First-principles data

Compound, Symmetry, Case, Functional, Result
orthorhombic Re₂AlB₂, "Cmmm, orthorhombic", "(1 1 0) slab, 5.9 Å slab", DFT-r2SCAN, mean nearest-neighbour distance 2.073 Å; separation of the film's two opposite outermost atomic planes 4.684 Å; min. internuclear distance 1.758 Å
hcp Zn, -, "(101̄0) slab, 6.8 Å slab", DFT-PBEsol, mean nearest-neighbour distance 2.586 Å; separation of the film's two opposite outermost atomic planes 4.819 Å; min. internuclear distance 2.586 Å
CdZnS2, P3m1, "(11-20) surface, 3.9 Å film", DFT-PBEsol, mean nearest-neighbour distance 2.294 Å; separation of the film's two opposite outermost atomic planes 2.532 Å; min. internuclear distance 2.243 Å
rock-salt InP, Fm-3m, "(001) surface, 13.8 Å film", DFT-PBE, mean nearest-neighbour distance 2.729 Å; separation of the film's two opposite outermost atomic planes 11.12 Å; min. internuclear distance 2.702 Å
CoP, Pnma, "(100) surface, 7.5 Å film", DFT-PBEsol, mean nearest-neighbour distance 2.177 Å; separation of the film's two opposite outermost atomic planes 6.750 Å; min. internuclear distance 2.141 Å
monoclinic Li₂LuBiS₄, "C2/m, monoclinic", "(0 1 0) slab, 7.7 Å slab", DFT-PBEsol, mean nearest-neighbour distance 2.466 Å; separation of the film's two opposite outermost atomic planes 5.978 Å; min. internuclear distance 2.395 Å
orthorhombic CaGa, "Cmcm, orthorhombic", "(1 0 0) slab, 3.9 Å slab", DFT-PBEsol, mean nearest-neighbour distance 2.758 Å; separation of the film's two opposite outermost atomic planes 2.478 Å; min. internuclear distance 2.544 Å
Pt₂GeSi, -, "slab model of the (100) surface, roughly 7 angstroms thick, using the ordered phase's crystallographic axes, outermost germanium atoms replaced by palladium", DFT-PBEsol, mean nearest-neighbour distance 2.371 Å; thickness t measured between outermost atomic centres 5.626 Å; distance from a substituted site to the nearest host atom in the film 2.348 Å
rhombohedral SnGeTe₂, "R3m, rhombohedral", "(112̄0) slab, 6.4 Å slab", DFT-PBEsol, mean nearest-neighbour distance 2.761 Å; separation of the film's two opposite outermost atomic planes 4.367 Å; min. internuclear distance 2.560 Å
orthorhombic Ni₂GeSi, "Pmn2₁, orthorhombic", "(0 1 0) slab, 10.8 Å slab", DFT-PBE, mean nearest-neighbour distance 2.330 Å; separation of the film's two opposite outermost atomic planes 9.971 Å; min. internuclear distance 2.267 Å
tetragonal WSi₂, "I4/mmm, tetragonal", "(1 1 0) slab, 11.3 Å slab", DFT-PBEsol, mean nearest-neighbour distance 2.536 Å; separation of the film's two opposite outermost atomic planes 9.143 Å; min. internuclear distance 2.495 Å
tetragonal Ga₃PAs₂, "I4̄m2, tetragonal", "(1 0 0) slab, 4.0 Å slab", DFT-PBEsol, mean nearest-neighbour distance 2.345 Å; separation of the film's two opposite outermost atomic planes 3.497 Å; min. internuclear distance 2.276 Å
VFeCoSi, F-43m, "(110) surface, 4.0 Å film", DFT-PBE, mean nearest-neighbour distance 2.284 Å; separation of the film's two opposite outermost atomic planes 2.066 Å; min. internuclear distance 2.206 Å
rhombohedral CuZn, "R3̄m, rhombohedral", "(101̄0) slab, 6.0 Å slab", DFT-PBEsol, mean nearest-neighbour distance 2.491 Å; separation of the film's two opposite outermost atomic planes 5.058 Å; min. internuclear distance 2.464 Å
monoclinic InBr₃, "C2/m, monoclinic", "isolated sheet, 1 monolayer", r2SCAN+D3(BJ), mean nearest-neighbour distance 2.694 Å; thickness t measured between outermost atomic centres 3.112 Å; lattice parameter a 6.761 Å
B1 YBi, -, "(0 0 1) slab, 9.5 Å slab", DFT-PBE, mean nearest-neighbour distance 3.107 Å; separation of the film's two opposite outermost atomic planes 6.580 Å; min. internuclear distance 3.041 Å
orthorhombic Mo₂CoNi, "Pmmm, orthorhombic", "(1 1 0) slab, 4.3 Å slab", DFT-PBE, mean nearest-neighbour distance 2.480 Å; separation of the film's two opposite outermost atomic planes 2.684 Å; min. internuclear distance 2.460 Å
Pt₂Ni, -, "slab model of the (0001) surface, ~13 Å thick ({111} of the parent cubic lattice), outermost Pt replaced by Pd", DFT-PBEsol, mean nearest-neighbour distance 2.566 Å; thickness t measured between outermost atomic centres 10.52 Å; distance from a substituted site to the nearest host atom in the film 2.565 Å
orthorhombic TiNbP₂, "Imm2, orthorhombic", "(1 0 0) slab, 6.6 Å slab", DFT-PBE, mean nearest-neighbour distance 2.430 Å; separation of the film's two opposite outermost atomic planes 5.094 Å; min. internuclear distance 2.397 Å
β-CuCl, -, "(112̄0) slab, 3.8 Å slab", DFT-PBE, mean nearest-neighbour distance 2.239 Å; separation of the film's two opposite outermost atomic planes 2.155 Å; min. internuclear distance 2.239 Å
In₃Al₂GaSe₃Te₃, -, isolated sheet, DFT-PBEsol, mean nearest-neighbour distance 2.610 Å; thickness t measured between outermost atomic centres 5.222 Å; lattice parameter a 6.922 Å; average bond length from Ga to its 4 closest atoms 2.591 Å; average bond length from Al to its 4 closest atoms 2.546 Å
tetragonal In, "I4/mmm, tetragonal", "(1 0 0) slab, 11.5 Å slab", DFT-r2SCAN, mean nearest-neighbour distance 3.236 Å; separation of the film's two opposite outermost atomic planes 9.500 Å; min. internuclear distance 3.220 Å
monoclinic Ge₂AsP, "Cm, monoclinic", "isolated sheet, 1 monolayer", PBE+D3(BJ), mean nearest-neighbour distance 2.401 Å; thickness t measured between outermost atomic centres 5.040 Å; lattice parameter a 3.702 Å; b lattice parameter 21.54 Å
Hf2Ti2CN3, R-3m, "(11-20) surface, 7.8 Å film", DFT-PBE, mean nearest-neighbour distance 2.104 Å; separation of the film's two opposite outermost atomic planes 6.327 Å; min. internuclear distance 2.013 Å